compound; space group; case; theory; remark; result
wurtzite GaN with 4.17% Ca and 4.17% Ge on the cation sublattice; -; 0 GPa, Ga₄₄Ca₂Ge₂N₄₈ quasirandom supercell, single configuration; r²SCAN; not checked against measurements; electromechanical coupling kt² 1.6 %
CF₂/H:4H-SiC(000-1), with each top-layer C bonded to a single H; -; coverage 1.02 per nm², reacted: CHF2 (with H from the surface, on C); HSE06-D3//r2SCAN+rVV10; "not checked against measurements; other products may be lower"; reactive adsorption energy from the gas (negative if exothermic) -2.76 eV
antipolar orthorhombic (Pbca) ZrO2 with Si on 3.12% of the cation sites and Sn on 3.12% of the cation sites; -; stress-free, one quasi-random Zr30SiSnO64 cell; r2SCAN+rVV10; -; "mean Bader charge of Si 3.27 e; mean Bader charge of Zr 2.69 e; mean Bader charge of Sn 2.60 e; mean Bader charge of O -1.35 e"
perfect crystal of WC-type TaN; -; uniaxial extension normal to (0001), 0 K, transverse dimensions held constant, no shearing, minimal periodic cell forbids slip, + = tension; GGA-PBEsol; -; "normal stress (at 0% strain) 0.2 GPa; normal stress (at 3% strain) 23.6 GPa; normal stress (at 6% strain) 43.0 GPa; normal stress (at 9% strain) 59.2 GPa; normal stress (at 12% strain) 72.7 GPa; normal stress (at 15% strain) 83.9 GPa"
substitutional F on the S site of freestanding single-layer Janus MoSSe (2H phase); -; -; HSE; "the spin is unsure; such sites, shapes and spins missed their lab check"; net spin moment (charge -1) 2 μB
an O vacancy in amorphous In-W oxide (In:W = 14:1); -; Fermi level at the conduction band minimum, against ½O2; DD-PBE0; "a learned potential made the glass; not checked against measurements; single trapped electrons weren't searched, and may be lower in hybrids; some of its traps are shallow in r2SCAN, and may ionise in a larger cell; at some sites another trap is over 1 eV lower"; standard deviation over sites of the formation energy (charge 0) 0.83 eV
a Ga dangling bond (backed by two As and one O) near the interface of Al2O3 on cation-terminated In0.5Ga0.5As(001); -; 0.5 Å into the In0.5Ga0.5As from interface 1, the upper cation-terminated (001) face of In0.5Ga0.5As against Al2O3, total charge 0, reaction: Ga• + HCl → Ga-Cl + H; r²SCAN; "one path at one site in one model; an end point may not be fully relaxed; not checked against measurements"; reaction energy from separated reactants to separated products 0.51 eV
amorphous In-Ga-Zn oxide (In:Ga:Zn = 1:1:4); -; "Zn atom (with a share of the trapped electrons; neighbours O at 1.95, 2.03 and 2.05 Å; nearest metal Ga at 2.41 Å; 2.92 Å from the defect) at an O vacancy holding one H (charge -1; as H on metal; the missing O was bonded to 2 Ga and 2 Zn; nearest metals Zn at 1.3 Å, Ga at 1.9 Å, Ga at 2.4 Å, Zn at 2.5 Å and Zn at 2.9 Å)"; r²SCAN; "not checked against measurements; a learned potential made the glass; metals trap two of the electrons, and in HSE06 such forms are almost never as stable as charge +1; without the cell's charged background, about 0.2 eV higher per unit of positive charge; with the core hole its sign may differ"; "initial-state Zn 1s binding-energy shift (relative to its element's mean in the defect-free film) 0.56 eV; initial-state Zn 1s binding-energy shift (relative to the same atom without the defect) 0.13 eV"
cubic C; Fd-3m; O–B defect pair (OC–BC), charge 0, spin 1/2, about Cs symmetry, nucleus: C with 4 C at 1.48 to 1.55 Å, 1.48 Å from the atom with the most spin; DD-PBE0 on HSE06 geometries; -; "isotropic ¹³C hyperfine coupling a -26.0 MHz; axial ¹³C hyperfine coupling b (A∥ = a + 2b) 1.14 MHz; net spin on the atom (in its Voronoi cell) -0.002 electrons"
aqueous Si-Br bond hydrolysis in the halogen-etched Si model cluster Si(SiH₃)₃-Br; -; in neat water with 6 additional explicit waters, associative route; r2SCAN-D4/SMD//B3LYP-D4; "this method missed its lab check; no saddle was found, so a constrained structure stands in for it"; Gibbs energy of the first transition state relative to the separated reactants (Si-O forms, 25 °C) 27.2 kJ/mol
formation of Si(OH)₄ and SiH₃(PH₂) from H₂O and Si(OH)₃(SiH₂PH₂) in aqueous solution; -; undissociated solutes at 1 mol L⁻¹ in pure water, no explicit solvent molecules; PBE0-D3(BJ)/SMD//B3LYP-D4; checked against only a few measurements; Gibbs energy of reaction at 25 °C -106.4 kJ/mol
Y on Mo's site beside a vacancy of Te in free-standing monolayer 2H-MoTe2; -; -; rev-vdW-DF2; "its spin or shape changed in this method; such values missed their lab check"; "transition level above valence band (+1/0) -0.11 eV; transition level below conduction band (+1/0) 1.21 eV; transition level relative to the vacuum level (+1/0) -5.19 eV; transition level above valence band (0/-1) 0.47 eV; transition level below conduction band (0/-1) 0.64 eV; transition level relative to the vacuum level (0/-1) -4.61 eV"
amorphous gallium-zinc oxide (5:1 Ga:Zn); -; "Ga atom (bonded to 5 O; to 4 O without the defect; 1.77 Å from the defect) at an O vacancy (charge +2; the missing O was bonded to 3 Ga; nearest metals Ga at 1.8 Å, Ga at 2.0 Å, Ga at 2.4 Å, Ga at 3.2 Å and Ga at 3.2 Å)"; HSE06 on r2SCAN geometries; "such values missed their lab check; a learned potential made the glass"; quadrupole coupling C_Q of ⁷¹Ga -6.4 MHz
fluorinated monoclinic HfO₂(001) surface with 7.6 bridging F atoms per nm²; -; "B atom (bonded to 4 H and B; 2.5 Å above the adsorbate-free surface's top heavy atom) of intact adsorbed B2H6, adsorbed at an areal density of 0.95/nm²"; r2SCAN ΔSCF on r2SCAN+rVV10 geometries; "not checked against measurements; one of several forms of this termination; the surface is metastable, as it has a lower form; at best metastable, as a reacted form is lower"; "core-level B 1s binding-energy shift (relative to B bonded to 4 H and B in gaseous B2H6) -0.70 eV; initial-state part of the B 1s shift (relative to B bonded to 4 H and B in gaseous B2H6) 0.56 eV; final-state (screening) part of the B 1s shift (relative to B bonded to 4 H and B in gaseous B2H6) -1.26 eV"
clean Ir(111); -; "C atom (in CO; bonded to O, and to 3 Ir of the surface) of the adsorbed product of the step CCTBA → CO* + C11H10Co2O5* (CCTBA dissociates at its Co-C bond), adsorbed at an areal density of 0.98/nm²"; RPBE ΔSCF on r2SCAN+rVV10 geometries; "not checked against measurements; the product may have lower forms"; core-level C 1s binding-energy shift (relative to C bonded to O and Co in gaseous CCTBA, a mean over 6 such atoms, after adding the adsorbate-free surface's work function) -2.14 eV
amorphous In-Ga-Zn-O (In:Ga:Zn = 10:1:1); -; In atom (bonded to 6 O at 2.13 to 2.27 Å), quenched structure 6, no defects; r2SCAN with semicore states; "such values missed their lab check, which had only other elements; a learned potential made the glass"; quadrupole coupling C_Q of ¹¹⁵In -152 MHz